Task: estimate the r²SCAN result for an O atom (bonded to 1 In, 1 Ga and 1 Zn; 3.29 Å from the defect) at an O vacancy (charge 0; the missing O was bonded to 2 In, 1 Ga and 1 Zn; nearest metals Zn at 1.5 Å, In at 1.9 Å, Ga at 2.1 Å, In at 3.0 Å and Ga at 3.6 Å) in a-InGaZnO₄ cooled at a rate of 3 × 10¹² K/s (remark: such values missed their lab check; a learned potential made the glass; includes a lasting rearrangement of the glass).
Answer: C_Q(¹⁷O) 5.04 MHz and electric-field-gradient (EFG) asymmetry η 0.62